Calculated properties

Calculations on monolayer Ga2SeTe2 in the α-In2Se3 structure with atomic sequence Se–Ga–Te–Ga–Te from bottom to top (the polar form is the one with its fourfold metal below, in a form with one metal between sixfold and fourfold, on its own relaxed lattice) with LDA (remark: not checked against measurements; rough, as the gap is nearly or fully closed; the gap closes away from the polar form, so it's sensitive to the k-mesh) yield an E − E_polar of -19.95 meV per 5-atom cell.
Calculations on an α-In2Se3-type monolayer of Ga2Se2Te (Se-Ga-Te-Ga-Se from the bottom) (in a form with one fourfold metal, as in the polar form, but sheared, on the polar form's lattice) with r²SCAN+rVV10 (remark: not checked against measurements; rough, as the gap is nearly or fully closed; the gap closes away from the polar form, so it's sensitive to the k-mesh; the polar form is unstable) yield an E − E_polar of -6.91 meV per 5-atom cell.
With LDA, we obtain for monolayer In2SSe2 in the α-In2Se3 structure with atomic sequence S–In–Se–In–Se from bottom to top (a polar form but with AbBaC stacking, at its own relaxed lattice constant, the polar form being the fourfold-metal-below one) (remark: not checked against measurements) an E − E_polar of 6.32 meV per 5-atom cell.
With LDA, we obtain for α-In2Se3-prototype monolayer AlGaSe2Te (top to bottom Se-Ga-Te-Al-Se) (AbBaC stacking (polar) at the polar form's lattice, energy zero at the polar form with the 4-fold metal below) (remark: not checked against measurements; rough, as the gap is nearly or fully closed; the gap closes away from the polar form, so it's sensitive to the k-mesh; the polar form is unstable) an E − E_polar of -29.09 meV per 5-atom cell.
With r²SCAN+rVV10, we obtain for α-In2Se3-prototype monolayer GaInSe2Te (top to bottom Se-In-Te-Ga-Se) (relative to the polar form with its fourfold metal at the bottom, AbCaB form (both metals sixfold, middle anion centred), own relaxed lattice) (remark: not checked against measurements; rough, as the gap is nearly or fully closed; the gap closes away from the polar form, so it's sensitive to the k-mesh) an E − E_polar of 213.77 meV per 5-atom cell.
Calculations on a 2D Ga2Se3 monolayer of the α-In2Se3 structure type (in a form with both metals fourfold, on the polar form's lattice) with r²SCAN+rVV10 (remark: not checked against measurements) yield an E − E_polar of 35.32 meV per 5-atom cell.
With LDA, we obtain for a 2D In2S3 monolayer of the α-In2Se3 structure type (at -4% biaxial strain, in a form with sixfold metals and the middle anion off-centre, on the polar form's lattice) (remark: not checked against measurements) an E − E_polar of -161.68 meV per 5-atom cell.